Computed values

Task: estimate the GGA-PBEsol result for In diffusion along the Σ9 (221)[1-10] STGB in fcc Cu (remark: the same calculation in r2SCAN missed its lab check).
Answer: E_seg relative to the most stable bulk Cu site (negative = bound) -0.48 eV